{"compound": "Cu", "space_group": "Fm-3m", "system": "neutral N interstitial, 27-atom cell", "method": "DFT (PBE)", "density of states N(E) averaged over approximately E_F ± 0.4 eV [states/eV per atom]": 0.317}